Calculations on an O atom (bonded to 1 In and 2 Ga at 1.85 to 2.23 Å) (the lower in coupling of 2 such) in amorphous In-Ga-Zn oxide (In:Ga:Zn = 1:2:1) (defect-free, quenched sample 1) with LAK on r2SCAN geometries (remark: such values missed their lab check; a learned potential made the glass) yield a ¹⁷O NMR quadrupolar coupling parameter C_Q of 4.20 MHz.
With transition-state theory on ωB97M-V//r2SCAN+rVV10, we obtain for tetrakis(dimethylamido)zirconium adsorbed on amorphous Si₃N₄ surface with 4.3 NH₂ nm⁻² and 4.3 NH nm⁻² (1.16 nm² periodic slab, gas held at 10 Pa) (remark: not checked against measurements; one patch of a glass that a learned potential made; the slab has a lower form) a log10(equilibrium coverage) of the molecularly adsorbed species at 250 °C, as a fraction of sites and with reactions neglected of -5.1.